formula; space group; case; functional; remark; result
amorphous In-Ga-Zn-O (In:Ga:Zn = 10:1:1); -; O atom (neighbours In at 2.04 Å (which has 5 O), In at 2.14 Å (5 O), In at 2.17 Å (6 O)), non-defective cell, melt-quench realization 4, spectrum broadened by 1 eV, photon energies calibrated using the experimental ZnO peak; r2SCAN with half a core hole; "such values missed their lab check; a learned potential made the glass"; "onset of the O K-edge absorption (where the cross-section reaches 0.25 Mb) 530.73 eV; centroid of the O K-edge absorption (over 528 to 548 eV) 538.44 eV; peak energy of the O K-edge absorption (1st of 3 peaks) 532.6 eV; peak energy of the O K-edge absorption (2nd of 3 peaks) 540.5 eV; peak energy of the O K-edge absorption (3rd of 3 peaks) 546.8 eV"
wurtzite CoO(0001) with 5.7 bridging OH per nm² (a model of native cobalt oxide); -; bis(ethylcyclopentadienyl)ruthenium adsorbed, 1.40 nm² periodic slab model; transition-state theory on r2SCAN+rVV10; not checked against measurements; "Arrhenius activation energy of molecular desorption (250 °C) 0.95 eV; log10 of the prefactor of molecular desorption in s⁻¹ (250 °C) 17.5; log10 of the rate constant of molecular desorption in s⁻¹ (150 °C) 6.2; log10 of the rate constant of molecular desorption in s⁻¹ (250 °C) 8.4; log10 of the rate constant of molecular desorption in s⁻¹ (350 °C) 9.8; log10 of the rate constant of molecular desorption in s⁻¹ (450 °C) 10.8"
2×1-reconstructed Si(001) with all other surface sites terminated by Cl; -; reaction Ge2H6(g) → Ge2H5* + H* (dissociative adsorption) at the two atoms of one dimer (bare Si and bare Si), computational cell spanning 2.36 nm^2; RPBE//r2SCAN+rVV10; r2SCAN+rVV10 missed its lab check on barriers; "activation barrier (from the adsorbed state) 0.27 eV; transition-state energy (relative to the separated reactants) 0.21 eV; reverse barrier 1.98 eV"
clean TiN(100) surface; -; "reaction [C2H5O]* + Mo(NtBu)2(NMe2)2 → NMe2* + [C2H5O]Mo(NtBu)2(NMe2) (Mo(NtBu)2(NMe2)2 = bis(tert-butylimido)bis(dimethylamido)molybdenum) at a full inhibitor layer of ethanol (bound by EtOH → C2H5O* + ½ H2; 6.7 per nm²), less one molecule per cell,, 1.78 nm² periodic slab model"; optB88-vdW//r2SCAN+rVV10; not checked against measurements; "reaction energy (from the separated reactants to the adsorbed products) -0.56 eV; reaction energy (from the separated reactants to the separated products) 0.42 eV"
a-Si4O5N2; -; one Xe atom, bottleneck in one glass model, ring made of 6 Si, 3 N and 3 O atoms, centred 1.94 Å from the nearest unperturbed host atom, closest guest–host contact Xe–Si at 2.79 Å; PBE0-D3(BJ) on r2SCAN+rVV10 geometries; "not checked against measurements; a learned potential made the glass"; "barrier to permeation (highest point of the easiest path through the glass, relative to the free gas) 3.80 eV; barrier to diffusion (highest point of the easiest path through the glass, relative to the lowest site) 4.04 eV"
low-cristobalite SiO2 (101) facet terminated by single silanols at 4.9/nm²; -; "N atom (in a molecule with no bond to the surface; bonded to 2 C and Hf; one of 4 alike) of intact adsorbed Hf(NEtMe)4, adsorption density 0.61 nm⁻²"; PBEsol ΔSCF on r2SCAN+rVV10 geometries; "its lab check passed, but had no case like this; at best metastable, as a reacted form is lower"; core-level N 1s binding energy (from the vacuum level of the adsorbate-free surface, calibrated to one measured line) 403.11 eV
reaction HF* → F* + H* on Si-terminated tetragonal MoSi2(112) precovered with 14.5 F per nm²; -; periodic surface cell of 1.24 square nanometres; harmonic transition-state theory on RPBE//rev-vdW-DF2; "the surface itself rearranges; an adsorbed state may be short-lived; the layer has a lower arrangement that the search missed; the layer rearranges into a higher form than its reference, and a lower one may exist; may include a further rebuilding of the surface"; "log10 of the forward rate constant in s⁻¹ (200 °C) 0.9; log10 of the forward rate constant in s⁻¹ (300 °C) 2.8; log10 of the forward rate constant in s⁻¹ (400 °C) 4.1"
Zn at the Σ13 (31-40)[0001] symmetric tilt grain boundary in hcp Ru; -; most compressed Ru substitutional site, solute coverage 1/0.83 nm⁻²; DFT (r2SCAN); this method missed its lab check; segregation energy from a substitutional site in bulk Ru (negative if bound) -0.47 eV
OH-terminated amorphous InGaZnO4 (6.9 OH nm⁻²); -; HfCl4 adsorbed, cell footprint 1.16 nm², gas pressure set to 10 Pa; transition-state theory on ωB97M-V//r2SCAN+rVV10; "not checked against measurements; includes a rearrangement of the surface; one patch of a glass that a learned potential made; the adsorbed molecule has a nearly broken bond; the slab has a lower form"; log10 of the equilibrium fractional coverage by the intact molecule, ignoring reactions (250 °C) 0.0
gas-phase reaction [ZnMe(SMe)]2 → 2 ZnMe(SMe); -; -; ωB97M(2)//PBE0-D3(BJ); not checked against measurements; dissociation enthalpy at 298 K 103.7 kJ/mol
the asymmetric 48.2° grain boundary (5 -7 1)/(-1 -1 1) (Σ15) in L12 Ni3Si; -; -; PBEsol + Landauer transport; "the same calculation in r2SCAN missed its lab check on pure metals' clean boundaries; a form of nearly equal energy has another resistance"; "specific resistance 11.0 fΩ m²; mean electron reflection probability (incident from the (5 -7 1) grain) 76.1 %; mean electron reflection probability (incident from the (-1 -1 1) grain) 76.4 %; Landauer conductance per area 0.06905 ×10¹⁵ S/m²"
bond-breaking step MoI2* → MoI* + I* on oxygen-precovered molybdenum (110), 6.2 O nm⁻²; -; periodic surface cell of 1.12 square nanometres; RPBE//rev-vdW-DF2; the layer rearranges into a higher form than its reference, and a lower one may exist; "activation barrier from the adsorbed reactant 0.45 eV; reverse activation barrier from the separately adsorbed products 0.00 eV; energy of the transition state less that on the clean surface, both relative to the gas 1.40 eV"
a 3-atom Ta cluster on bare α-Al2O3(0001); -; unreacted with the surface; DFT (PBEsol); the same calculation in r2SCAN+rVV10 missed its lab check; energy of the heaped or upright form less the flat-lying form 2.95 eV
hydrogen interstitial defect in amorphous In-Ga-Zn oxide of metal composition In:Ga:Zn = 3:1:1; -; -; HSE06 (relaxed in HSE06); "a learned potential made the glass; not checked against measurements; in r2SCAN it would probably ionise first at some sites"; standard deviation over sites of the lowest single-hop barrier (charge -1, H moves among the metals) 0.30 eV
bare W(110); -; ordered monolayer of the alkyne C8H6 (R-C≡CH → RCC* + ½ H2, R = phenyl); rev-vdW-DF2; this kind of calculation missed its lab check; packing density with the lowest energy per molecule (out of 3.54, 4.04 and 4.72) 3.54 molecules/nm²
gas-phase reaction Ru(CO)5 → Ru(CO)4 + CO; -; -; a collision-limit estimate on ωB97M-V//PBE0-D3(BJ) with Lindemann falloff; not checked against measurements; log10 of an upper bound on the rate constant in s⁻¹ (300 °C, in 100 Pa of N2) 5.0
the reaction CNH* → CN* + H* on Si/Ti-terminated C54-TiSi2(131) (axes a < b < c); -; -; RPBE//rev-vdW-DF2; not checked against measurements; reaction energy (each species adsorbed separately) 0.09 eV
V_O + S near the interface of a-SiO2 on a-InGaZnO4 (model 2); -; d_int = 1.3 Å (in a-InGaZnO4, from interface #2); hybrid DFT (HSE06); "one site in one model; the glass itself may hold the carrier; includes a wider rearrangement of the stack; an unsure charge correction; its depth differs with its charge; this method missed its lab check"; transition level above valence band of amorphous InGaZnO4 (+4/+2) 1.88 eV
β-Si3N4(0001) covered with NH2 (6.0 nm⁻²) and NH (6.0 nm⁻²); -; band of the antisymmetric Si-N stretch of NH bonded to two Si (one mode per cell) at the reacting site after the step N-H* + SiMe3(NMe2) → N-SiMe2(NMe2)* + CH4, slab model with a cell area of 1.5 nm²; r2SCAN+rVV10; "such values missed their lab check in r2SCAN+rVV10; the product may have lower forms"; harmonic wavenumber 987 cm-1
180° wall with an (010) wall plane in the polar o-phase (Pca2_1) of HfO2; -; with the tetragonal pattern reversed and the polar layers in register, which is locally Pbca, strained across the polar axis by 0% along a and +3% along b; r2SCAN+rVV10; not checked against measurements; "theoretical band gap (of a single domain, on the supercell's k-mesh) 4.90 eV; theoretical band gap (with the walls, on the supercell's k-mesh) 4.78 eV; valence band edge relative to a single domain's -0.01 eV; conduction band edge relative to a single domain's -0.13 eV"
P-doped silica glass (PSG, atomic P/Si = 1/8, Si32P4O74 supercell); -; reaction P-O + H2O → P-OH + H-O of one molecule with one P-O bond, for one 1.56 Å P–O bond chosen for a low-energy transition state, attacked P bonded to 4 O, leaving O bonded to 1 P and 1 Si with a bond angle of 153°; r2SCAN+rVV10; "this method missed its lab check on reaction energies; the glass is a bond-switching model"; reaction energy (from the free gas and the empty glass, negative if favourable) -0.19 eV
the reaction SiClI2* → SiI2* + Cl* on Co/Si-terminated CoSi2(110); -; -; harmonic transition-state theory on rev-vdW-DF2; "this method missed its lab check on barriers; an adsorbate has partly split"; log10 of the backward rate constant in s⁻¹ (300 °C, per site at unit coverages) 9.3
Si-N bond breaking by acid hydrolysis (H3O⁺, aqueous) in the Si(NH2)3-NHCH3 cluster model of SiCN; -; 3 extra explicit H2O, [etchant] = 1 M, associative alternative to the lowest pathway found; PBE0-D3(BJ)/SMD//B3LYP-D4; "this method missed its lab check; ωB97M-V's Si-N barriers are far below those from measured etch rates"; Gibbs energy barrier at 25 °C (largest rise from the reactants or any minimum reached first) 35.3 kJ/mol
amorphous La2O3/amorphous HfO2 heterostructure; -; the stack's interface 1; hybrid DFT (HSE06); "one small model of the interface; this method missed its lab check"; "valence band offset (VBM of amorphous La2O3 less that of amorphous HfO2) 0.68 eV; conduction band offset (CBM of amorphous HfO2 less that of amorphous La2O3) 0.15 eV"
m-ZrO2 (100) slab in vacuum (P21/c, 6 cation layers); -; O → 2 Cl substitution, 1 per 28 Å² on each side; r2SCAN+rVV10; "not checked against measurements; the k-mesh can miss a band edge"; "ionisation energy (mean of both faces) 7.84 eV; electron affinity (mean of both faces) 4.63 eV; theoretical band gap (counting any surface states) 3.21 eV"
gaseous BMe2; -; name: dimethylboron; ωB97M-V//ωB97X-D3(BJ); -; "B 2p share of the extra electron's orbital in the relaxed anion 47 %; B 2s share of the extra electron's orbital in the relaxed anion 20 %; H 1s share of the extra electron's orbital in the relaxed anion 12 %; share of the extra electron's orbital in the relaxed anion that lies outside the free atoms' occupied shells 16 %; root-mean-square radius of the extra electron's orbital in the relaxed anion 2.2 Å"
gas-phase abstraction reaction of H atoms with PtCl2(CO)2 to give PtCl(CO)2 and HCl; -; -; ωB97X-D3(BJ); -; "Pt-Cl distance (reacting bond in the first reactant) 2.28 Å; Pt-Cl Mayer bond order (reacting bond in the first reactant) 0.81; Hirshfeld charge on the Pt in the first reactant 0.33 e"
the reaction PF* → F* + P* on Ni-terminated δ-Ni2Si(100) (axes b < a < c); -; -; harmonic transition-state theory on optB88-vdW//rev-vdW-DF2; "the same calculation in rev-vdW-DF2 missed its lab check on barriers; the surface itself rearranges"; log10 of the backward rate constant in s⁻¹ (300 °C, per site at unit coverages) 1.7
the reaction cyclo[C(CH3)CHC(CH3)OSiO]* → SiOC(CH3)(CHC(CH3)(O))* on Rh(111); -; -; harmonic transition-state theory on optB88-vdW//rev-vdW-DF2; the same calculation in rev-vdW-DF2 missed its lab check on barriers; "log10 of the forward rate constant in s⁻¹ (200 °C) 6.2; log10 of the forward rate constant in s⁻¹ (300 °C) 7.0; log10 of the forward rate constant in s⁻¹ (400 °C) 7.5; log10 of the backward rate constant in s⁻¹ (300 °C) 10.3"
perovskite compound PrScO3; -; SG Pnma, σij = 0, pseudocubic a ≤ b ≤ c; DFT (PBEsol); not checked against measurements; "mean bond angle at the anions that join octahedra 146.6 degrees; largest deviation of a cell angle from 90° 2.0 degrees"
bixbyite In2O3; Ia-3; interstitial O next to interstitial O, in its lowest form at each charge; hybrid DFT (HSE06); not checked against measurements; "relaxation volume (charge 0) 16.6 Å³; slope of the formation energy with tensile biaxial strain in the (001) plane (charge 0, minimum over orientations) -198 meV/%; slope of the formation energy with tensile biaxial strain in the (001) plane (charge 0, maximum over orientations) -163 meV/%; slope of the formation energy with tensile strain under uniaxial stress along [110] (charge 0, minimum over orientations) -117 meV/%; slope of the formation energy with tensile strain under uniaxial stress along [110] (charge 0, maximum over orientations) -17 meV/%"
Ni in place of one Si atom in the top plane of the Ni/Si-terminated NiSi(111) surface; -; axis convention b < a < c, Ni relaxes away from the substitutional site; r2SCAN+rVV10 on rescaled rev-vdW-DF2 geometries; "the same calculation in rev-vdW-DF2 missed its lab check on pure metals; a host atom moved far off its site"; "substitution energy (Ni taken from ferromagnetic solid Ni, Si returned to solid Si) 0.91 eV; segregation energy (from the like site 4.9 Å deep, negative if this site is favored) -0.68 eV"